PW91 run on VN (F-43m) (remark: without LO-TO splitting) finished: highest Γ-point phonon frequency = 523 1/cm
PBEsol run on InGaAlN3 (P3m1), +2.25% biaxial strain in the (0001) plane finished: strain perpendicular to the (0001) plane = -1.344 %
PBEsol run on Sb3Se2S (P-3m1) finished: density ρ = 6.424 g/cm^3, mean nearest-neighbor separation = 2.883 Å, lattice parameter a = 4.375 Å, unit-cell edge length c = 8.657 Å, avg. NN distance at the Sb site (6 neighbors) = 2.911 Å
PBE+D3 run on orthorhombic MgSiN2 finished: directional harmonic mean hole mass ⟨1/m_h*⟩⁻¹ = 1.394 m_e